DFT results

Task: estimate the DFT (LDA) result for the (110) surface of Pt3Ni2Au (space group P4/mmm) (5.8 Å film).
Answer: work function 5.7 eV

Q: What does WC give for Co_Pd in YScPd (space group No. 62) (substitution level 1/8)?
A: The density of states within about 0.4 eV of the Fermi level is 1.092 states/eV per atom.

Q: What does rMS-RPBEl give for the (110) face of PbFe2SnO6 (space group No. 31) (t_film = 8.9 Å) (remark: not the ground state)?
A: The density of states within about 0.2 eV of the Fermi level is 0.315 states/eV per atom, the spin polarisation near the Fermi level is -78.55 % and the largest spin moment on one atom is 3.784 μB.

Q: What does hybrid DFT (HSE06) give for Y substituting for Mg in AlB2-type MgB2 (space group P6/mmm) (1 in 8)?
A: The density of states within about 0.4 eV of the Fermi level is 0.170 states/eV per atom.